Nb2Co [P-3m1], -3% biaxial strain in the (0001) plane, other dimensions held by GGA-PBEsol → net magnetization 0.30 μB per atom
Ta2MnPt9 [P4/mmm], using the Zr2MnPt9 cell parameters by GGA-PBEsol → net magnetization 0.41 μB per atom
MnFe3B4 [Pmm2] by HSE → net magnetization 1.15 μB per atom
Nb2MnFeIr2Al2 [P-4m2], (001) biaxial strain, ε = +0.75% by PBEsol+SOC → net magnetization 0.11 μB per atom
Ba2MnMoO6 [P4/mmm] by GGA-PBEsol → net magnetization 0.30 μB per atom
PtCo2PdNi4 [Pmmm], under uniaxial strain of +0.5% in the [100] direction by MS-PBEl (remark: doubtful: the cells may be in different spin or electronic states, so their differences needn't come from the stated change) → net magnetization 0.96 μB per atom
Rb2MnF5 [P4/mmm] by rSCAN → net magnetization 0.50 μB per atom
URuGa5 [P4/mmm] by PBEsol+SOC (remark: not the ground state) → net magnetization 0.15 μB per atom